Calculated properties

## zinc-blende cadmium telluride (F4̄3m, cubic), cadmium-on-tellurium antisite, charge +2, atom: Te with 4 Cd at 2.77 to 2.88 Å, 4.7 Å from the defect
r²SCAN ΔSCF results
remark: such values missed their lab check, which had only other elements
change in tellurium 3d binding energy from its perfect-crystal value: 0.57 eV
initial-state term of ΔEB(Te 3d) (defective minus perfect crystal): 0.60 eV
core-hole screening component of the tellurium 3d XPS chemical shift vs. the defect-free crystal: -0.03 eV

## zinc-blende GaAs (F-43m), C on As's site next to Te on As's site, charge 0, atom: Te with 4 Ga at 2.67 to 2.76 Å, part of the defect
r²SCAN ΔSCF results
remark: such values missed their lab check, which had only other elements; one k-point can split like atoms by about 0.3 eV
Te 3d binding energy minus that of tellurium substituting for arsenic in charge state +1: -0.31 eV
Te 3d initial-state CLS vs. Te_As (q = +1): -0.31 eV
final-state contribution to the Te 3d core-level shift relative to Te on the As site in charge state +1: 0.00 eV